Calculated properties

| formula | case | functional | result |
|---|---|---|---|
| aqueous-phase [Ni(C₄H₁₃N₃)(H₂O)₃]2+ | octahedral, triplet, ligand bound by 3 amine N; ligand, in any protonation state: diethylenetriamine | B3LYP-D4/C-PCM with 12 explicit outer waters | mean Ni–N_amine distance 2.109 Å; average Ni–Ow bond distance 2.138 Å; number of hydrogen bonds donated to outer-sphere water molecules 7; H-bond count with outer waters (solute as acceptor) 2 |
| aqueous [Ni(C2H8N2)(OH)(H2O)3]⁺ | octahedral, triplet, ligand bound by 2 amine N; ligand, in any protonation state: ethylenediamine | B3LYP-D4/C-PCM with 12 explicit outer waters | mean Ni–N_amine distance 2.107 Å; mean bond length ⟨Ni–OH⟩ 2.055 Å; average Ni–Ow bond distance 2.167 Å; number of hydrogen bonds donated to outer-sphere water molecules 7; H-bond count with outer waters (solute as acceptor) 4 |